Computed values

the reaction CuI* → Cu* + I* on Al-terminated θ-CuAl2(001) precovered with 21.9 Cu per nm² (1.46 nm² cell) was studied in rev-vdW-DF2 (remark: this method missed its lab check on clean surfaces' barriers; the surface itself rearranges; the layer rearranges into a lower form than its reference; the layer has a lower arrangement that the search missed; the barrier may be far too high, as the path may not begin at the reactant's lowest pose; counts from the reactant's rearranged layer; the top may be too high, as its layer is in a higher form than the reactant's; the layer is metastable; the products may have a lower form, or attract; the top lies below the separated reactants or products), where its reverse activation energy relative to the separately adsorbed products equals -0.30 eV.
Within RPBE//rev-vdW-DF2, HCOOH* → HCO* + OH* on the Ru(10-15) surface with 1.8 PhEt nm⁻² preadsorbed (1.69 nm² cell, PhEt: ethylbenzene) is found to have a reverse activation energy relative to the separately adsorbed products of 1.39 eV.
the WSi2(112) surface reaction WOF* → WF* + O* (tetragonal structure, Si-terminated slab, 9.6 at./nm² of preadsorbed O) (A = 1.24 nm²) was studied in optB88-vdW//rev-vdW-DF2 (remark: the same calculation in rev-vdW-DF2 missed its lab check on clean surfaces' barriers; the surface itself rearranges; the layer rearranges into a lower form than its reference; an adsorbed state may be short-lived; the layer has a lower arrangement that the search missed; the barrier may be too high, as the path starts above the reactants' lowest state; the saddle has no imaginary mode on a rigid slab; the layer rearranges into a higher form than its reference, and a lower one may exist; the search may have missed a lower arrangement of the layer; may include a further rebuilding of the surface; the barrier may be too low, as DFT didn't follow the whole path), where its reverse activation energy relative to the separately adsorbed products equals 2.19 eV.
Within RPBE//rev-vdW-DF2, the reaction H2* + Cl* → HCl* + H* on Ru/Si-terminated CsCl-type RuSi(110) precovered with 8.2 Cl per nm² (A = 0.97 nm²) (remark: the surface itself rearranges; the layer rearranges into a lower form than its reference; the layer has a lower arrangement that the search missed; the layer rearranges into a higher form than its reference, and a lower one may exist; the search may have missed a lower arrangement of the layer) is found to have a reverse activation energy relative to the separately adsorbed products of 1.57 eV.
Within rev-vdW-DF2, the reaction Al(CH3)F* → Al(CH3)* + F* on Al/Rh-terminated RhAl(110) precovered with 6.9 Al(CH3) per nm² (1.01 nm² cell) (remark: this method missed its lab check on clean surfaces' barriers; the surface itself rearranges; the layer rearranges into a higher form than its reference, and a lower one may exist; the saddle has no imaginary mode on a rigid slab) is found to have a reverse activation energy relative to the separately adsorbed products of 1.19 eV.
the reaction Si3H8* → SiH3SiH2* + SiH3* on Si-terminated Mo3Si(110) precovered with 3.0 CO per nm² (A = 1.35 nm²) was studied in optB88-vdW//rev-vdW-DF2 (remark: the same calculation in rev-vdW-DF2 missed its lab check on clean surfaces' barriers; an adsorbate has partly split), where its reverse activation energy relative to the separately adsorbed products equals 1.26 eV.
the reaction CH3OH* → CH3* + OH* on Ir(211) precovered with 12.8 F per nm² (1.09 nm² cell) was studied in RPBE//rev-vdW-DF2 (remark: the layer rearranges into a higher form than its reference, and a lower one may exist; the barrier may be far too high, as the path may not begin at the reactant's lowest pose), where its reverse activation energy relative to the separately adsorbed products equals 0.61 eV.
Within rev-vdW-DF2, the reaction SiH2I2* → SiHI2* + H* on Ni-terminated δ-Ni2Si(100) (axes b < a < c) precovered with 2.9 PF3 per nm² (1.05 nm² cell) (remark: this method missed its lab check on clean surfaces' barriers; the layer rearranges into a higher form than its reference, and a lower one may exist) is found to have a reverse activation energy relative to the separately adsorbed products of 0.35 eV, a saddle-point energy with respect to the gaseous reactant of -2.17 eV and a TS energy shift, covered minus clean surface, gas-referenced of 0.29 eV.
Within optB88-vdW//rev-vdW-DF2, the reaction CH3* → CH2* + H* on Si-terminated NbSi2(10-12) precovered with 7.8 CH3 per nm² (A = 1.53 nm²) (remark: the same calculation in rev-vdW-DF2 missed its lab check on clean surfaces' barriers; the surface itself rearranges; an adsorbed state may be short-lived; the layer rearranges into a higher form than its reference, and a lower one may exist; may include a further rebuilding of the surface) is found to have a reverse activation energy relative to the separately adsorbed products of 0.83 eV.